DFT results

## InB3As2Sb2 (P-4m2)
DFT (PBEsol) results
B_0: 93 GPa

## rhombohedral Y₂Zr₃Zn₂ intermetallic (R3m)
PET-MAD-S 1.6 (machine-learned potential) results
B_0: 68 GPa

## Bi2Sb4As3Se3 (P-1)
MACE-MPA-0 (machine-learned potential) results
B_0: 28 GPa

## tetragonal LuGe₂TaO₈ (I4̄)
PET-MAD-S 1.6 (machine-learned potential) results
B_0: 213 GPa